| Formula | System | Theory | Remark | Result |
|---|---|---|---|---|
| amorphous phase of InGaZnO4 (3 K/ps quench) | Zn atom (bonded to 4 O at 1.94 to 2.01 Å), quenched, defect-free, sample ID 3 | r2SCAN | such values missed their lab check; a learned potential made the glass | quadrupole coupling C_Q of ⁶⁷Zn 15.7 MHz; field-gradient asymmetry η 0.71 |
| a-In–Ga–Zn–O with cation ratio In:Ga:Zn = 5:1:6 | Zn atom (bonded to 5 O at 1.98 to 2.45 Å), quenched, defect-free, sample ID 4 | r2SCAN | such values missed their lab check; a learned potential made the glass; the sign means little, as η is near 1 | quadrupole coupling C_Q of ⁶⁷Zn -22.4 MHz; field-gradient asymmetry η 0.93 |
| a-In-Zn-O (cation ratio In:Zn = 1:3) | Zn atom (bonded to 4 O; 2.47 Å from the defect) at interstitial H (charge +1; as a hydroxyl; nearest metals Zn at 2.5 Å, Zn at 2.5 Å, Zn at 2.5 Å, Zn at 2.6 Å and Zn at 2.7 Å) | HSE06 on r2SCAN geometries | such values missed their lab check; a learned potential made the glass | quadrupole coupling C_Q of ⁶⁷Zn -11.8 MHz |
| amorphous In-Ga-Zn oxide (In:Ga:Zn = 2:1:3) | Zn atom (bonded to 4 O; 3.66 Å from the defect) at an O vacancy holding two H (charge +2; as one H on metal and a hydroxyl; the missing O was bonded to 1 In and 3 Zn; nearest metals Zn at 1.7 Å, Zn at 2.2 Å, Zn at 2.2 Å, In at 2.5 Å and Zn at 3.0 Å) | HSE06 on r2SCAN geometries | such values missed their lab check; a learned potential made the glass | quadrupole coupling C_Q of ⁶⁷Zn 29.8 MHz |
| a-In–Ga–Zn–O with cation ratio In:Ga:Zn = 2:1:1 | Zn atom (bonded to 4 O; 3.96 Å from the defect) at interstitial H (charge +1; as a hydroxyl; nearest metals Zn at 2.3 Å, Ga at 2.4 Å, Zn at 2.9 Å, Zn at 3.0 Å and In at 3.0 Å) | r2SCAN | such values missed their lab check; a learned potential made the glass; the structure isn't a minimum in HSE06 | quadrupole coupling C_Q of ⁶⁷Zn 17.1 MHz; field-gradient asymmetry η 0.60 |
| a-In-Zn-O (cation ratio In:Zn = 1:5) | Zn atom (bonded to 4 O at 1.94 to 2.04 Å), quenched, defect-free, sample ID 2 | HSE06 on r2SCAN geometries | such values missed their lab check; a learned potential made the glass | quadrupole coupling C_Q of ⁶⁷Zn -17.9 MHz |
| a-In-Zn-O (cation ratio In:Zn = 1:1) | Zn atom (bonded to 4 O; 2.42 Å from the defect) at interstitial H (charge -1; as H on metal; nearest metals Zn at 1.6 Å, In at 1.9 Å, Zn at 2.4 Å, Zn at 2.7 Å and In at 2.8 Å) | LAK on r2SCAN geometries | such values missed their lab check; a learned potential made the glass; usually not the lowest form at this charge | quadrupole coupling C_Q of ⁶⁷Zn 27.1 MHz |
| amorphous In-Ga-Zn oxide (In:Ga:Zn = 1:3:2) | Zn atom (bonded to 4 O; to 3 O without the defect; 3.06 Å from the defect) at an O vacancy (charge 0; the missing O was bonded to 3 In and 1 Ga; nearest metals Ga at 1.7 Å, In at 2.2 Å, In at 2.5 Å, In at 2.6 Å and Zn at 3.1 Å) | LAK on r2SCAN geometries | such values missed their lab check; a learned potential made the glass | quadrupole coupling C_Q of ⁶⁷Zn 21.3 MHz |
| a-In–Ga–Zn–O with cation ratio In:Ga:Zn = 2:2:1 | Zn atom (neighbours O at 1.91, 1.97, 2.00 and 2.07 Å; nearest metal Ga at 3.11 Å; 2.37 Å from the defect) at interstitial H (charge +1; as a hydroxyl; nearest metals Zn at 2.4 Å, Zn at 2.4 Å, In at 2.7 Å, In at 3.4 Å and Ga at 3.5 Å) | r2SCAN | such values missed their lab check; a learned potential made the glass | quadrupole coupling C_Q of ⁶⁷Zn -16.1 MHz; field-gradient asymmetry η 0.61 |
| a-In–Ga–Zn–O with cation ratio In:Ga:Zn = 3:1:2 | Zn atom (bonded to 5 O; 3.40 Å from the defect) at an O vacancy holding two H (charge 0; as two H on metals; the missing O was bonded to 2 In and 1 Ga; nearest metals In at 1.8 Å, Ga at 2.1 Å, In at 2.4 Å, Ga at 3.1 Å and Zn at 3.4 Å) | r2SCAN | such values missed their lab check; a learned potential made the glass; includes a lasting rearrangement of the glass | quadrupole coupling C_Q of ⁶⁷Zn 18.6 MHz; field-gradient asymmetry η 0.63 |
| a-In–Ga–Zn–O with cation ratio In:Ga:Zn = 1:1:2 | Zn atom (neighbours O at 1.82, 1.89 and 1.95 Å; nearest metal Zn at 2.68 Å; 3.0 Å from the defect) at an O vacancy (charge +2; the missing O was bonded to 2 In and 2 Zn; nearest metals Zn at 2.0 Å, In at 2.4 Å, In at 2.4 Å, Zn at 3.0 Å and Ga at 3.4 Å) | r2SCAN | such values missed their lab check; a learned potential made the glass; includes a lasting rearrangement of the glass | quadrupole coupling C_Q of ⁶⁷Zn 54.3 MHz; field-gradient asymmetry η 0.48 |
| a-In–Ga–Zn–O with cation ratio In:Ga:Zn = 5:1:3 | Zn atom (bonded to 4 O at 1.99 to 2.18 Å), quenched, defect-free, sample ID 3 | r2SCAN | such values missed their lab check; a learned potential made the glass | quadrupole coupling C_Q of ⁶⁷Zn 36.8 MHz; field-gradient asymmetry η 0.33 |
| a-Ga-Zn-O (cation ratio Ga:Zn = 1:1) | Zn atom (bonded to 5 O; 2.54 Å from the defect) at interstitial H (charge -1; as a hydroxyl; nearest metals Ga at 2.4 Å, Ga at 2.5 Å, Zn at 2.5 Å, Ga at 2.7 Å and Ga at 2.9 Å) | LAK on r2SCAN geometries | such values missed their lab check; a learned potential made the glass; metals trap two of the electrons, and in HSE06 such forms are almost never as stable as charge +1; includes a lasting rearrangement of the glass | quadrupole coupling C_Q of ⁶⁷Zn -15.9 MHz |
| a-In–Ga–Zn–O with cation ratio In:Ga:Zn = 4:2:3 | Zn atom (bonded to 3 O and 1 H; to 4 O without the defect; 1.71 Å from the defect) at an O vacancy holding one H (charge +1; as H on metal; the missing O was bonded to 1 In, 1 Ga and 2 Zn; nearest metals Zn at 1.8 Å, Zn at 2.1 Å, In at 2.5 Å, Ga at 2.9 Å and Zn at 3.4 Å) | LAK on r2SCAN geometries | such values missed their lab check; a learned potential made the glass | quadrupole coupling C_Q of ⁶⁷Zn 28.8 MHz |
| a-In–Ga–Zn–O with cation ratio In:Ga:Zn = 1:3:6 | Zn atom (bonded to 4 O; 3.16 Å from the defect) at an O vacancy (charge +2; the missing O was bonded to 1 In and 3 Zn; nearest metals Zn at 2.2 Å, In at 2.4 Å, Zn at 2.8 Å, Ga at 3.0 Å and Zn at 3.0 Å) | HSE06 on r2SCAN geometries | such values missed their lab check; a learned potential made the glass | quadrupole coupling C_Q of ⁶⁷Zn 24.8 MHz |
| amorphous In-Ga-Zn oxide (In:Ga:Zn = 1:1:4) | Zn atom (bonded to 4 O; 3.69 Å from the defect) at interstitial H (charge -1; as a hydroxyl; nearest metals Zn at 2.4 Å, Zn at 2.4 Å, Ga at 3.1 Å, In at 3.4 Å and Ga at 3.4 Å) | HSE06 on r2SCAN geometries | such values missed their lab check; a learned potential made the glass; metals trap two of the electrons, and in HSE06 such forms are almost never as stable as charge +1 | quadrupole coupling C_Q of ⁶⁷Zn -18.0 MHz |
| amorphous Ga-Zn oxide (Ga:Zn = 1:5) | Zn atom (bonded to 4 O; 3.57 Å from the defect) at an O vacancy holding one H (charge -1; as H on metal; the missing O was bonded to 2 Ga and 1 Zn; nearest metals Ga at 1.7 Å, Zn at 1.8 Å, Ga at 2.5 Å, Zn at 3.1 Å and Zn at 3.3 Å) | r2SCAN | such values missed their lab check; a learned potential made the glass; metals trap two of the electrons, and in HSE06 such forms are almost never as stable as charge +1 | quadrupole coupling C_Q of ⁶⁷Zn 26.0 MHz; field-gradient asymmetry η 0.30 |
| a-Ga-Zn-O (cation ratio Ga:Zn = 1:2) | Zn atom (bonded to 4 O; 3.58 Å from the defect) at interstitial H (charge -1; as H on metal; nearest metals Zn at 1.6 Å, Zn at 1.6 Å, Zn at 2.6 Å, Zn at 2.8 Å and Zn at 3.5 Å) | r2SCAN | such values missed their lab check; a learned potential made the glass; usually not the lowest form at this charge; includes a lasting rearrangement of the glass | quadrupole coupling C_Q of ⁶⁷Zn -22.3 MHz; field-gradient asymmetry η 0.88 |
| a-In–Ga–Zn–O with cation ratio In:Ga:Zn = 2:1:2 | Zn atom (bonded to 4 O; 2.67 Å from the defect) at interstitial H (charge -1; as a hydroxyl; nearest metals In at 2.6 Å, Zn at 2.7 Å, In at 2.7 Å, In at 2.7 Å and In at 2.8 Å) | LAK on r2SCAN geometries | such values missed their lab check; a learned potential made the glass; it may ionize in a larger cell; metals trap two of the electrons, and in HSE06 such forms are almost never as stable as charge +1; includes a lasting rearrangement of the glass | quadrupole coupling C_Q of ⁶⁷Zn -28.0 MHz |
| a-In–Ga–Zn–O with cation ratio In:Ga:Zn = 1:2:1 | Zn atom (bonded to 4 O; to 5 O without the defect; 2.34 Å from the defect) at an O vacancy holding two H (charge +2; as one H on metal and a hydroxyl; the missing O was bonded to 1 In, 2 Ga and 1 Zn; nearest metals Ga at 1.7 Å, Ga at 2.2 Å, In at 2.4 Å, Zn at 2.5 Å and Zn at 3.6 Å) | LAK on r2SCAN geometries | such values missed their lab check; a learned potential made the glass | quadrupole coupling C_Q of ⁶⁷Zn 25.6 MHz |
| amorphous In-Zn oxide (In:Zn = 5:1) | Zn atom (bonded to 5 O at 1.93 to 2.41 Å), defect-free, quenched sample 1 | r2SCAN | such values missed their lab check; a learned potential made the glass | quadrupole coupling C_Q of ⁶⁷Zn 30.6 MHz; field-gradient asymmetry η 0.82 |